First-principles data

[DFT-r2SCAN] Pt-Cu compound Pt5Cu6 in P1: average Pt Bader charge = -0.39 e, average Cu Bader charge = 0.33 e
[DFT-r2SCAN] Pd-Ag-Ga compound Pd6Ag3Ga in P2_1/m: average Pd Bader charge = -0.18 e, average Ag Bader charge = 0.12 e, average Ga Bader charge = 0.73 e